Simulation summary

When F at an interstitial site in amorphous In-Ga-Zn oxide (In:Ga:Zn = 5:1:3 at. ratio) is calculated with DD-PBE0 (remark: a learned potential made the glass; not checked against measurements; a lower hop is often missed; one hop doesn't show how mobile it is), the SD of the lowest hop barrier over sites, F hopping at charge -1 is 0.36 eV.
We ran HSE06 hybrid DFT on one H sitting in an O vacancy of amorphous In-Al oxide having In:Al = 2:1 (remark: a learned potential made the glass; not checked against measurements) and found that its site-to-site spread (SD) of the lowest single-jump barrier, metal-site H to OH, q = +1 is 0.18 eV.
We ran HISS on interstitial F in amorphous Ga-Zn oxide (Ga:Zn = 5:1) (remark: a learned potential made the glass; not checked against measurements; a lower hop is often missed; one hop doesn't show how mobile it is) and found that its SD of the lowest hop barrier over sites, F hopping at charge -1 is 0.34 eV.
When amorphous indium gallium oxide (1:1 In:Ga) with one O replaced by F is calculated with DD-PBE0 (remark: a learned potential made the glass; not checked against measurements; a lower hop is often missed; one hop doesn't show how mobile it is), the SD of the lowest hop barrier over sites, F hopping at charge +1 is 0.72 eV.
We ran HISS on an O vacancy filled by one H in amorphous In-Ga-Zn oxide, In:Ga:Zn atomic ratio 3:2:1 (remark: a learned potential made the glass; not checked against measurements; in r2SCAN it would probably ionise first at some sites) and found that its site-to-site spread (SD) of the lowest single-jump barrier, metal-site H to OH, q = +1 is 0.37 eV.
When F on O's site in amorphous In-Ga-Zn oxide (In:Ga:Zn = 2:1:3) is calculated with HSE06 (relaxed in HSE06) (remark: a learned potential made the glass; not checked against measurements; a lower hop is often missed; one hop doesn't show how mobile it is), the SD of the lowest hop barrier over sites, F hopping at charge +1 is 0.80 eV.
When oxygen interstitial (O_i) in amorphous InGaZnO₄ is calculated with HSE06 (relaxed in HSE06) (remark: a learned potential made the glass; not checked against measurements; it may sooner change its charge at some sites; a lower hop is often missed), the standard deviation over sites of the lowest single-hop barrier (charge -2, the spare oxide ion moves on) is 0.31 eV.
We ran DD-PBE0 on V_O in a-In-Si-O (In:Si = 5:1) (remark: a learned potential made the glass; not checked against measurements) and found that its site-to-site spread (SD) of the lowest single-jump vacancy barrier, q = +2 is 0.44 eV.
When Cl at an interstitial site in amorphous In-Ga-Zn oxide (In:Ga:Zn = 1:3:6 at. ratio) is calculated with HSE06 (relaxed in HSE06) (remark: a learned potential made the glass; not checked against measurements; a lower hop is often missed; one hop doesn't show how mobile it is), the SD of the lowest hop barrier over sites, Cl hopping at charge -1 is 0.28 eV.
We ran r2SCAN meta-GGA on interstitial O in amorphous In-Ga-O with an In/Ga atomic ratio of 1/2 (remark: a learned potential made the glass; not checked against measurements; it may sooner change its charge at most sites; a lower hop is often missed) and found that its standard deviation over sites of the lowest single-hop barrier (charge 0, the O-O bond passes to another pair of O) is 0.21 eV.
We ran DD-PBE0 on amorphous gallium zinc oxide (1:2 Ga:Zn) with one O replaced by Cl (remark: a learned potential made the glass; not checked against measurements; a lower hop is often missed; one hop doesn't show how mobile it is) and found that its SD of the lowest hop barrier over sites, Cl hopping at charge +1 is 0.55 eV.
We ran r2SCAN meta-GGA on H at an interstitial site in amorphous In-Ga-Zn oxide (In:Ga:Zn = 4:1:1 at. ratio) (remark: a learned potential made the glass; not checked against measurements) and found that its SD over sites of the lowest one-hop proton transfer barrier to another O, charge state +1 is 0.18 eV.
When a single F-for-O substitution in an amorphous oxide with cation composition In:Ga:Zn = 2:3:1 is calculated with HSE06 (relaxed in HSE06) (remark: a learned potential made the glass; not checked against measurements; a lower hop is often missed; one hop doesn't show how mobile it is), the SD of the lowest hop barrier over sites, F hopping at charge +1 is 0.60 eV.